DFT results

Si: silicon with 2 Sb added and 1 Si removed, in charge state +1, structure 4a9604 by PBEsol => energy referenced to the starting point -0.28 eV